DFT results

At the r2SCAN+rVV10 level, the reaction OH(surface) + HCl(g) → Cl(surface) + H2O(g) on OH-terminated a-SiO2 (rearranged) after substitution of Cl for 0.7 OH per nm² (cell area 1.45 nm²) (remark: not checked against measurements; one patch of a glass that a learned potential made) shows a mean differential reaction energy over the range from zero to this coverage of 0.20 eV.
At the HSE06//r2SCAN+rVV10 level, the reaction OH(surface) + 1/2 Br2(g) → Br(surface) + 1/2 O2(g) + 1/2 H2(g) on OH-terminated a-Al2O3 (rearranged) after substitution of Br for 3.6 OH per nm² (cell area 1.11 nm²) (remark: not checked against measurements; a rebuilt layer, which a real surface needn't reach; one patch of a glass that a learned potential made) shows a mean differential reaction energy over the range from zero to this coverage of 1.86 eV.
At the RPBE//r2SCAN+rVV10 level, the reaction O(surface) + Cl2(g) → 2 Cl(surface) + 1/2 O2(g) on initially unmodified, bare monoclinic HfO2(-111) in which 5.3 O per square nanometre have each given way to 2 Cl (cell area 1.31 nm²) (remark: not checked against measurements; a rebuilt layer, which a real surface needn't reach) shows a mean differential reaction energy over the range from zero to this coverage of 0.14 eV.
According to rev-vdW-DF2//r2SCAN+rVV10, the reaction HF(g) → F(surface) + 1/2 H2(g) on initially bare CoSi2(111), ending in a Si-Co-Si trilayer, after adsorbing 12.8 F per nm² (cell area 1.10 nm²) (remark: not checked against measurements; a rebuilt layer, which a real surface needn't reach) has a mean differential reaction energy over the range from zero to this coverage of -1.30 eV.
According to r2SCAN+rVV10, the reaction OH(surface) + HF(g) → F(surface) + H2O(g) on F-exchanged β-Si3N4(0001) (initially 6.0 OH and 6.0 NH per nm², 2.0 OH per nm² replaced by F) (cell area 1.50 nm²) (remark: not checked against measurements; the starting surface has a lower form) has a mean differential reaction energy over the range from zero to this coverage of -0.40 eV and a mean differential reaction energy over the coverage step from 0.7 per nm² to this coverage of -0.43 eV.
According to rev-vdW-DF2//r2SCAN+rVV10, the reaction Cl(g) → Cl(surface) on initially unpassivated silver (111) surface with chlorine adsorbed to an areal density of 13.9 atoms/nm² (cell area 0.86 nm²) (remark: r2SCAN+rVV10 missed its lab check; a rebuilt layer, which a real surface needn't reach) has a mean differential reaction energy over the range from zero to this coverage of -2.65 eV.
At the r2SCAN+rVV10 level, the reaction F(g) → F(surface) on clean p(2×2)-reconstructed Si(100) surface with asymmetric (buckled) dimers after uptake of 8.5 F atoms/nm² (cell area 1.18 nm²) (remark: this method missed its lab check on metals; a rebuilt layer, which a real surface needn't reach) shows a mean differential reaction energy over the range from zero to this coverage of -5.61 eV.
According to rev-vdW-DF2//r2SCAN+rVV10, the reaction H(g) → H(surface) on wurtzite-structure ZnO (10-10) facet taken from the bare state to a surface loading of 6.0 H atoms per nm² (cell area 1.34 nm²) (remark: not checked against measurements) has a mean differential reaction energy over the range from zero to this coverage of -2.66 eV.
At the RPBE//r2SCAN+rVV10 level, the reaction H2O(g) → O(surface) + H2(g) on 1L MoS2, adsorbed oxygen at an areal density of 2.9 atoms/nm² (cell area 1.40 nm²) (remark: not checked against measurements; this coverage is unstable against its neighbours, or a lower structure was missed) shows a mean differential reaction energy over the range from zero to this coverage of 2.13 eV.
According to rev-vdW-DF2//r2SCAN+rVV10, the reaction H(g) → H(surface) on initially unpassivated molybdenum (110) surface with hydrogen adsorbed to an areal density of 1.2 atoms/nm² (cell area 0.84 nm²) (remark: r2SCAN+rVV10 missed its lab check) has a mean differential reaction energy over the range from zero to this coverage of -3.13 eV.
At the RPBE//r2SCAN+rVV10 level, the reaction 1/2 F2(g) → F(surface) on initially unpassivated iridium (111) surface with fluorine adsorbed to an areal density of 3.9 atoms/nm² (cell area 0.76 nm²) (remark: r2SCAN+rVV10 missed its lab check) shows a mean differential reaction energy over the range from zero to this coverage of -2.14 eV and a mean differential reaction energy over the coverage step from 1.3 per nm² to this coverage of -2.12 eV.
According to r2SCAN+rVV10, the reaction I(g) → I(surface) on initially unpassivated aluminum (110) surface with iodine adsorbed to an areal density of 6.7 atoms/nm² (cell area 0.90 nm²) (remark: this method missed its lab check) has a mean differential reaction energy over the range from zero to this coverage of -2.68 eV.